pristine Ru(0001), reaction [C2H5S]* + HfCp(NMe2)3 → NMe2* + [C2H5S]Hf(C5H5)(NMe2)2 (HfCp(NMe2)3 = (cyclopentadienyl)tris(dimethylamido)hafnium) at a full inhibitor layer of diethyl sulfide (bound by Et2S → C2H5S* + C2H5*; 2.5 per nm²), A = 1.57 nm² per cell by r2SCAN+rVV10 => partial charge of the reacting Ru atom at the transition state from Bader analysis 0.23 e, partial charge of the reacting S atom at the transition state from Bader analysis -0.48 e, partial charge of the reacting Hf atom at the transition state from Bader analysis 2.28 e, partial charge of the reacting N atom at the transition state from Bader analysis -1.11 e